## CuAg2SbSe4 (space group No. 121)
HSE06 results
E_f: -0.21 eV atom⁻¹

## Be4Mg2CO4 (space group No. 139), temperature: 300
r2SCAN results
lattice contribution to the c-axis thermal conductivity at 300 K from Boltzmann transport theory at the r2SCAN level: 11.92 W m-1 K-1